Calculated properties

crystal & space group & system & method & remark & result \\
\hline
atomic Si adsorbed on Si-terminated tetragonal WSi2(112) precovered with 4.8 Cl per nm² & - & 1.24 nm² cell & RPBE//rev-vdW-DF2 & the same calculation in rev-vdW-DF2 missed its lab check on clean surfaces & E_form using SiH₄ gas and H₂ gas as references 0.09 eV; adsorption energy relative to that on the clean surface (positive = destabilized) 0.04 eV \\
bare Pd(111) & - & Si atom (in C3H9Si; bonded to 3 C, and to Pd of the surface) of reacted SiHMe3 (split into C3H9Si (on Pd) and H (on Pd)), coverage 0.95 per nm² & PBEsol ΔSCF on r2SCAN+rVV10 geometries & its lab check passed, but had no case like this; other products may be lower & Si 2p3/2 binding energy (referenced to the Fermi level, calibrated to one measured line) 99.18 eV \\
α-cristobalite SiO₂(101) surface with 2.4 OSi(CH3)3 and 2.4 OH groups per nm² & - & N atom (in a molecule with no bond to the surface; bonded to 3 H; accepting an H bond from O, donating an H bond to O) of intact adsorbed NH3, adsorbate coverage of 0.61 per nm² & HSE06 ΔSCF on r2SCAN+rVV10 geometries & not checked against measurements; one of several forms of this termination & N 1s binding energy shift relative to N bonded to 3 H in gas-phase NH₃ -1.05 eV \\
ordered Hf₀.₅Zr₀.₅O₂ & No. 7 & substitutional S on the O site, O position, neighbour shell 2 Hf + 2 Zr averaging 2.19 Å, spin moment 0 μB at q = +4, 1 μB at q = +3, metastable at q = +3 & HSE & it has rearranged away from the named sites; one charge is never the lowest (negative U); the carrier changes its orbital on the way; one vibration describes it poorly; such barriers missed their lab check, and real ones can be far lower & ΔEb for e⁻ capture (Marcus), initial charge state +4 0.01 eV \\
bare Ir(111) & - & reaction F* + SiMe3* → SiMe3F (ligand's removal by a reducing agent's fragment; following SiMe3F → SiMe3* + F*; the grafted Si is bonded to one Ir of the surface), 1.02 nm² cell & r2SCAN+rVV10 & not checked against measurements; other bonds change too & ΔE‡_rev (adsorbed products) 1.25 eV \\
ScAl & Pm-3m & Si migration by the vacancy mechanism, starting from Si on Sc's site and a vacancy of Sc, whose lowest pair has Si moved to Al's site & PBEsol on r2SCAN geometries & not checked against measurements; may not be converged with the cell's size; the host rearranges differently round the pair and the lone vacancy & solute–vacancy binding energy (positive = attractive) 0.53 eV \\
bare TiN(100) & - & one impact of a neutral 25 eV F atom, incident along the normal, aimed at a point 0.1 Å from the highest Ti atom, on a line that passes 0.10 Å from Ti 0.2 Å below the top and 0.10 Å from N 2.2 Å below the top, slab at 0 K, depths below the host's highest atom, negative above it & r2SCAN molecular dynamics & one trajectory, not a mean & distance from the impinging particle to its closest neighbor after 27.9 fs of simulation time 2.94 Å \\
one adsorbed Os atom on an W(110) substrate & - & - & transition-state theory on RPBE with r2SCAN+rVV10's prefactor & the same calculation in r2SCAN+rVV10 missed its lab check on barriers & jump rate per path along the easiest diffusion direction at 25 °C 5.4e-05 s⁻¹; jump rate per path along the easiest diffusion direction at 100 °C 0.11 s⁻¹; jump rate per path along the easiest diffusion direction at 250 °C 590 s⁻¹; jump rate per path along the easiest diffusion direction at 400 °C 71000 s⁻¹ \\
amorphous In-Ga-Zn oxide (In:Ga:Zn = 5:1:6) & - & Zn atom (bonded to 4 O at 1.94 to 2.02 Å), defect-free, quenched sample 5 & r²SCAN & such values missed their lab check; a learned potential made the glass & ⁶⁷Zn quadrupolar coupling constant C_Q 22.4 MHz; quadrupole asymmetry parameter η 0.16 \\
AlF3 adsorbed on Rh(100) & - & - & r2SCAN+rVV10//rev-vdW-DF2 & the same calculation in rev-vdW-DF2 missed its lab check & adsorption energy (negative values indicate binding) -1.73 eV; formation energy, ΔE_form, using solid Al, HF gas and H₂ gas as references -5.52 eV \\
HfO₂(001) (monoclinic, fluorinated, bridging F: 7.6 nm⁻²) & - & surface Hf atom (bonded to 4 O and 2 F, and to N of the adsorbate; 1.1 Å below the adsorbate-free surface's top heavy atom) beside intact adsorbed N2, adsorbate coverage of 0.95 per nm² & PBEsol ΔSCF on r2SCAN+rVV10 geometries & its lab check passed, but had no case like this; one of several forms of this termination; the surface is metastable, as it has a lower form; its calibration, in a metal, may not carry over; less sure for a transition metal in a compound & BE(Hf 4f7/2) relative to E_vac of the surface prior to adsorption (single-line experimental calibration) 22.37 eV \\
orthorhombic antimony selenide & No. 62 & Ag in an interstitial position & DD-RSH-CAM & a lower state may be missing; less sure for a partly filled d or f shell; this method missed its lab check & (+/−) transition level above the valence band 1.15 eV; (+/−) transition level below the conduction band 0.22 eV \\
Si₂H₆ on Si(100)-(2×1) bearing a NH₂–H pair on every dimer in the same-side (non-alternating) arrangement along the row & - & 0.85 intact molecules per nm² & r2SCAN+rVV10 & not checked against measurements; at best metastable, as a reacted form is lower in r2SCAN+rVV10 & E_ads (negative for stable adsorption) -0.31 eV \\
the gas-phase protolysis WO2ClF + HF → WO2F2 + HCl & - & - & CCSD(T)//ωB97X-D3(BJ) & the same calculation in ωB97M-V missed its lab check on transition metals' reaction enthalpies & ΔrH(298 K) 1.7 kJ/mol \\
tungsten carbide & No. 187 & substitutional Fe on the C site, rich limits from the elemental reference phases or the onset of spontaneous vacancy formation, neglecting secondary compound phases & RPBE on r2SCAN geometries & not checked against measurements & solution energy of Fe under W-rich conditions, relative to bulk Fe 5.89 eV; solution energy of Fe under C-rich conditions, relative to bulk Fe 6.30 eV \\
Si-N bond scission by aqueous H₃PO₄ in SiF₃-N(SiH₃)₂ (a model cluster for Si3N4) & - & 4 additional explicit water molecules, 1 M etchant, associative mechanism & ωB97M-V/SMD//B3LYP-D4 & this method missed its lab check & complexation free energy at 25 °C (reactant complex minus separated reactants) 23.0 kJ/mol; ΔG_TS1 relative to the sum of the isolated reactants (Si–O bond making, T = 25 °C) 24.9 kJ/mol; ΔG for forming the first intermediate, an adduct, from the separate reactants at 25 °C 1.9 kJ/mol; Gibbs free energy of the second transition state (H transfer) relative to the separated reactants at 25 °C 35.3 kJ/mol; Gibbs free energy of the second intermediate (adduct) relative to the separated reactants at 25 °C 17.9 kJ/mol; Gibbs free energy change from the isolated reactants to transition state 3 (silicon–nitrogen bond scission) at 25 °C 22.5 kJ/mol \\
short-circuited capacitor of (001)-oriented monoclinic ZrO₂ (space group P21/c) with (110)-oriented iridium electrodes & - & film of 8 cation layers held to the polar phase's cell, 2-fold axis a along the polar phase's long axis, face-centred cubic Ir in-plane strained to the film, abrupt, single domain & r2SCAN+rVV10 & not checked against measurements & zero-field out-of-plane polarisation of the structure at the film centre, referenced to the cubic fluorite phase 0.0 μC/cm²; D (mid-film) 0.0 μC/cm²; mid-film ε⊥ (vs. bulk clamped to the film's in-plane lattice) 0.9 % \\
a-InZnO (In:Zn = 1:3) & - & Zn atom (neighbours O at 1.94, 1.96, 2.03 and 2.19 Å; nearest metal Zn at 3.08 Å; 7.52 Å from the defect) at an O vacancy holding one H (charge 0; as H on metal; the missing O was bonded to 2 In and 2 Zn; nearest metals In at 2.0 Å, Zn at 2.1 Å, Zn at 2.3 Å, In at 2.6 Å and Zn at 2.7 Å) & r²SCAN & a learned potential made the glass; it may ionize in a larger cell; this form is never the stable one in HSE06 & s contribution to the local spin moment in the PAW sphere 0.004 electrons; spin-up minus spin-down p occupancy of the atom's PAW sphere 0.003 electrons; d component of the site-projected spin magnetisation (PAW sphere) 0.002 electrons \\
aqueous-phase reaction between HCl and Ge(OH)(SiH₃)₃ forming H₂O and GeCl(SiH₃)₃ & - & undissociated species, c = 1 mol/L, pure H2O as implicit solvent only & DLPNO-CCSD(T)/CBS//B3LYP-D4 plus ωB97M-V/SMD solvation & checked against only a few measurements & Gibbs free energy of reaction at 25 °C -64.9 kJ/mol \\
2H-aluminum nitride & - & substitutional Pd on the Al site, charge -1, spin 1, about Cs symmetry, nucleus: Al with 4 N at 1.81 to 1.90 Å, 3.16 Å from the atom with the most spin, mean of 2 alike & HSE & the isotropic part lacks core polarization & ²⁷Al Fermi contact coupling A_iso 2.34 MHz; ²⁷Al anisotropic hyperfine constant b (A∥ = a + 2b) 0.61 MHz \\
amorphous In-Ga-Zn oxide (In:Ga:Zn = 2:3:1) & - & O atom (bonded to 1 In and 2 Zn at 1.90 to 2.07 Å), defect-free, quenched sample 8 & r²SCAN & such values missed their lab check; a learned potential made the glass & electric quadrupole coupling constant C_Q of the O-17 nucleus 5.70 MHz; quadrupole asymmetry parameter η 0.61 \\
a-InGaO (In:Ga = 1:5) & - & O atom (bonded to 4 Ga; to 3 Ga without the defect; 2.81 Å from the defect) at an O vacancy holding one H (charge +1; as H on metal; the missing O was bonded to 1 In and 2 Ga; nearest metals Ga at 1.7 Å, Ga at 1.8 Å, In at 2.6 Å, Ga at 3.3 Å and In at 3.7 Å) & HSE06 on r2SCAN geometries & such values missed their lab check; a learned potential made the glass & electric quadrupole coupling constant C_Q of the O-17 nucleus -2.02 MHz \\
hexagonal La2O3 & P-3m1 & Sb on La's site, charge -1, spin 1/2, about Cs symmetry, nucleus: O with 5 La at 2.43 to 2.82 Å, 2.8 Å from the atom with the most spin & HSE & this charge is never the stable one; the sign means little, as η is near 1 & nuclear quadrupole coupling constant of ¹⁷O 0.54 MHz; η 0.94 \\
hydrogenated amorphous silicon, with 10% H (modelled as H12Si108) & - & reaction Si-Si + CH3OH → Si-OCH3 + H-Si of one molecule with one Si-Si bond, lowest found in a search over such bonds & rev-vdW-DF2 on r2SCAN+rVV10 geometries & the same calculation in r2SCAN+rVV10 missed its lab check on reaction energies; a learned potential made the glass; some cells of the glass have a lower form; includes a settling of the glass itself & reaction energy ΔE referenced to the isolated molecule and the bare glass, negative if favorable -1.76 eV \\